Crystal  Space group  Case  Method  Mean atomic volume [Å3/atom]
cubic ZnPtAs  #216  -  N12  17.3
Zr8Sn3Ge  I4mm  -  HSE06  22.1
Si2SeS3  P-3m1  -  HSE06+D3  19.2
orthorhombic LiSb₃O₄Cl₂  #38  +2% (100) biaxial strain  PBE0  17.1